Formula & Space group & Theory & Remark & Result \\
\hline
zinc tin nitride & P$\bar{6}$m2 & LDA & - & Fermi-level density of states 0.299 states/eV per atom \\
mercury gallium aluminum telluride HgGaAlTe$_{4}$ & I$\bar{4}$ & GGA-PBEsol & doubtful & electron effective mass 0.12 mₑ \\